First-principles data

Formula	Symmetry	System	Method	Remark	²⁷Al isotropic hyperfine coupling constant [MHz]	²⁷Al anisotropic hyperfine constant b (A∥ = a + 2b) [MHz]
α-Al2O3	R-3c	F on O's site next to a vacancy of O, charge 0, spin 1/2, about C1 symmetry, nucleus: Al with 3 O at 1.87 to 2.05 Å, with the most spin	DD-PBE0 on HSE06 geometries	the isotropic part lacks core polarization	95.4	33.5
aluminum nitride	-	vacancy–O defect pair (V_Al–O_N), charge +1, spin 3/2, about Cs symmetry, nucleus: Al with 4 N at 1.88 to 1.90 Å, 1.9 Å from the atom with the most spin, mean of 2 alike	r2SCAN on HSE06 geometries	a state with opposed spins is lower; the ground state is unsure; the isotropic part lacks core polarization	-9.24	0.37